Computed values

Within r2SCAN on HSE06 geometries, a Be atom occupying a Ga lattice site complexed with a vacancy on the As sublattice (Be(Ga)–V(As)) in GaAs (charge +1, spin 1/2, about Cs symmetry, nucleus: Ga with 3 As at 2.45 to 2.46 Å, with the most spin) (remark: this charge is never the stable one; the isotropic part lacks core polarization; in a test radical the isotropic part was over 25% off the all-electron value) is found to have an isotropic ⁶⁹Ga hyperfine coupling a of 834 MHz and an axial ⁶⁹Ga hyperfine coupling b (A∥ = a + 2b) of 73.2 MHz.

A neutral Si atom on As's site in GaAs(001)-β2(2×4), clean (lateral cell area of 2.55 nm²) was studied in HSE06-D3(BJ)//r2SCAN+rVV10 (remark: r2SCAN+rVV10 missed its lab check; a carrier lies partly on the slab's underside; its electronic state is in doubt; may include the trapping of the dopant's carrier), where its segregation energy from the seventh atomic layer to the top atomic layer (negative if favourable) equals -0.51 eV, its segregation energy from the seventh atomic layer to the third atomic layer (a fourfold site) (negative if favourable) equals -0.46 eV, its segregation energy from the seventh atomic layer to the third atomic layer (a threefold site next to one anion) (negative if favourable) equals -0.64 eV and its segregation energy from the seventh atomic layer to the fifth atomic layer (negative if favourable) equals -0.01 eV.